Computed values

r2SCAN+rVV10 gives Rb2TlPuSe4 [P2/m] a mean atomic volume of 31 Å^3/atom. r2SCAN+rVV10 gives Ba4AuS3 [Pmmm] a theoretical band gap of 0.0 eV. r2SCAN gives B7Mg3O13S [I-4c2, tetragonal] a ρ of 2.95 g/cm3. r2SCAN gives Ca3Cu4Sn4 [C2/m, monoclinic] an unscreened free-carrier plasma energy ħω_p of 4.31 eV, a lowest principal unscreened plasma frequency of 3.28 eV, a ħω of the lowest plasmon of 12.57 eV, a −ε1/ε2 at 633 nm of 0.29, a solar absorptance αs (opaque) of 43 % and a daylight transmittance of a 10 nm film of 38 %.